| crystal | symmetry | case | functional | lowest optical phonon at the zone centre (negative if imaginary) [cm⁻¹] |
|---|---|---|---|---|
| Zr$_{2}$AgAl | P4/mmm, #123 | +1.5% strain along [110], no Poisson relaxation | EAM (force field) | 77.85 |